α-quartz SiO2 (No. 154), vanadium-on-silicon substitution, charge 0, spin 1/2, about C2 symmetry, nucleus: O with 2 Si at 1.61 Å, 3.59 Å from the atom with the most spin, mean of 2 alike by PBEsol on HSE06 geometries => isotropic hyperfine parameter a for ¹⁷O -1.69 MHz, b(¹⁷O) in A∥ = a + 2b -0.33 MHz, e²qQ/h for ¹⁷O -5.12 MHz, net spin within the atom's Voronoi cell 0.001 electrons
m-HfO2, defect pair of an aluminum-on-hafnium substitution and the oxygen vacancy, charge 0, spin 1/2, on the O site with 3 Hf at a mean 2.08 Å, about C1 symmetry, nucleus: O with 3 Hf at 2.06 to 2.10 Å, 2.1 Å from the atom with the most spin by DD-PBE0 on HSE06 geometries => isotropic hyperfine parameter a for ¹⁷O -7.20 MHz, b(¹⁷O) in A∥ = a + 2b -3.33 MHz, e²qQ/h for ¹⁷O -1.26 MHz, net spin within the atom's Voronoi cell 0.053 electrons